First-principles data

Within r²SCAN+rVV10, the (100) surface of KZnGaAs2 (Pnma) is found to have a surface energy γ of 0.54 J m-2. Within DFT (r2SCAN), the (331) surface of LuYCo4 (F-43m) is found to have a surface energy γ of 1.68 J m-2.